Computed values

- α-cristobalite SiO2 (101) with silanol number αOH = 4.9 nm⁻² (single silanols), Sb atom (in C10H28GeO2SbSi2; bonded to 2 Si and Ge) of the adsorbed product of the step O-Ge(OEt)3* + Sb(SiMe3)3 → O-Ge(OEt)2(Sb(SiMe3)2)* + SiMe3(OEt) (earlier: Ge(OEt)4 binds at O-H and loses OEt as EtOH), θ = 0.61 nm⁻²: HSE06 ΔSCF on r²SCAN+rVV10 geometries (remark: not checked against measurements; the product may have lower forms; less sure, as electrons probably drifted into a level that the hole pulls down) core-level Sb 3d5/2 binding-energy shift (relative to Sb bonded to 3 Si in gaseous Sb(SiMe3)3) 1.08 eV